With HSE06, we obtain for the point defect Bᵢ in monoclinic hafnium dioxide [P2₁/c, #14] (charge -2, spin 1/2, about C1 symmetry, nucleus: O with 3 Hf at 2.02 to 2.13 Å, 2.68 Å from the atom with the most spin) (remark: this charge is never the stable one) a PAW-sphere p spin population of the atom of 0.021 electrons.

Calculations on the point defect Al(Si) in alpha-quartz silicon dioxide [P3₂21, #154] (charge 0, spin 1/2, about C1 symmetry, nucleus: O with 2 Si at 1.60 to 1.62 Å, 2.57 Å from the atom with the most spin) with HSE06 (remark: HSE06, which gave the structure, may spread the hole too far) yield a PAW-sphere p spin population of the atom of 0.064 electrons.

With HSE06, we obtain for a nearest-neighbor P(Si)–O(N) pair in β-silicon nitride (charge -1, spin 1/2, on the N site with 3 Si at a mean 1.73 Å, about C1 symmetry, nucleus: N with 2 Si at 1.73 to 1.74 Å and 1 P at 1.76 Å, 1.76 Å from the atom with the most spin) (remark: this charge is never the stable one) a PAW-sphere p spin population of the atom of 0.023 electrons.

With HSE06, we obtain for interstitial Al in alpha-Al2O3 [R-3c] (charge +2, spin 1/2, about C3 symmetry, nucleus: O with 4 Al at 1.83 to 2.01 Å, 2.29 Å from the atom with the most spin, mean of 3 alike) (remark: this charge is never the stable one) a PAW-sphere p spin population of the atom of 0.077 electrons.